DFT results

When GaAl2As3 (I-4m2) (+1% biaxial strain in the (001) plane) is calculated with PBE, the strain normal to the (001) plane is -0.925 %. When TaNbO5 (P2/m) (+2.4% biaxial strain in the (001) plane) is calculated with r2SCAN, the strain normal to the (001) plane is 0.159 %. When GeSiS4 (I-4) (+2% biaxial strain in the (001) plane) is calculated with PBEsol, the strain normal to the (001) plane is -2.176 %. When La2Mn3AuSi4 (P-4m2) (+1% biaxial strain in the (001) plane) is calculated with LDA, the strain normal to the (001) plane is -1.329 %. When ZnIn2Te4 (I-4) (+1% biaxial strain in the (001) plane) is calculated with LDA, the strain normal to the (001) plane is -1.070 %. We ran PBEsol on Cu3In2GaSe6 (P-4m2) (+0.5% biaxial strain in the (001) plane) and found that its strain normal to the (001) plane is -0.651 %. We ran PBEsol on chalcopyrite ZnSiAs2 (-1% biaxial strain in the (001) plane) and found that its strain normal to the (001) plane is 0.979 %. When Cu4O3 (I41/amd) (+3.6% biaxial strain in the (001) plane) is calculated with LDA, the strain normal to the (001) plane is -3.875 %. We ran PBEsol on Na2Mg2CS (P4mm) (+0.75% biaxial strain in the (001) plane) and found that its strain normal to the (001) plane is -0.491 %. We ran PBE on Ti7Cu3Al4 (P4mm) (-2% biaxial strain in the (001) plane) and found that its strain normal to the (001) plane is 2.255 %. When Sr2HfSnO6 (I4/m) (+1.5% biaxial strain in the (001) plane) is calculated with PBEsol, the strain normal to the (001) plane is -0.851 %. We ran PBE on rutile ZnF2 (P4_2/mnm) (+0.8% biaxial strain in the (001) plane) and found that its strain normal to the (001) plane is -0.706 %. We ran rev-vdW-DF2 on Sn2MgO3 (P4/nmm) (-2.25% biaxial strain in the (001) plane) and found that its strain normal to the (001) plane is 2.158 %. When EuGa4 (I4/mmm) (+4.5% biaxial strain in the (001) plane) is calculated with PBE, the strain normal to the (001) plane is -3.742 %. When MgZn3O4 (I-42m) (-0.75% biaxial strain in the (001) plane) is calculated with PBE, the strain normal to the (001) plane is 1.079 %. When beta-tin-type InSb (I-4m2) (+0.5% biaxial strain in the (001) plane) is calculated with r2SCAN, the strain normal to the (001) plane is -0.408 %. We ran PBEsol on Cu2MnGaTe4 (I-4) (-1.6% biaxial strain in the (001) plane) and found that its strain normal to the (001) plane is 2.234 %. When NiWNb2Mo4 (P4/mmm) (+1% biaxial strain in the (001) plane) is calculated with PBE, the strain normal to the (001) plane is -0.949 %. When Ga2AlAs2Sb (I-4m2) (-0.5% biaxial strain in the (001) plane) is calculated with PBE, the strain normal to the (001) plane is 0.458 %. When CaFCl (P4/nmm) (-1.5% biaxial strain in the (001) plane) is calculated with LDA, the strain normal to the (001) plane is 2.006 %. When LiCr2InF8 (I422) (+1.2% biaxial strain in the (001) plane) is calculated with PBE, the strain normal to the (001) plane is -0.594 %. We ran PBEsol on LaRu2Cd2B (P4/mmm) (+4.5% biaxial strain in the (001) plane) and found that its strain normal to the (001) plane is -3.748 %. When ZrTiO4 (I-4m2) (-1% biaxial strain in the (001) plane) is calculated with PBEsol, the strain normal to the (001) plane is 1.407 %. We ran PBE on InHF2 (P4/mmm) (-1.5% biaxial strain in the (001) plane) and found that its strain normal to the (001) plane is 0.360 %. When WMoO6 (P4mm) (-1% biaxial strain in the (001) plane) is calculated with PBE (remark: doubtful), the strain normal to the (001) plane is 1.510 %. We ran PBEsol on MnCo7 (P4/mmm) (+1% biaxial strain in the (001) plane) and found that its strain normal to the (001) plane is -1.522 %. When BaCaSn2O6 (P4/mmm) (-2.4% biaxial strain in the (001) plane) is calculated with LDA, the strain normal to the (001) plane is 1.417 %. We ran PBE on Fe3Ni5Zn2 (P4/mmm) (+0.75% biaxial strain in the (001) plane) and found that its strain normal to the (001) plane is -0.888 %. When La3FeAl2O9 (P4/mmm) (+0.8% biaxial strain in the (001) plane) is calculated with PBEsol, the strain normal to the (001) plane is -0.561 %. When layered perovskite Sr2RuO4 (-2.4% biaxial strain in the (001) plane) is calculated with PBE, the strain normal to the (001) plane is 1.479 %. We ran PBEsol on Au8O3S (P-42m) (+1.6% biaxial strain in the (001) plane) and found that its strain normal to the (001) plane is -2.940 %. We ran r2SCAN on CaIn2Si2 (P4mm) (+2% biaxial strain in the (001) plane) and found that its strain normal to the (001) plane is -1.218 %.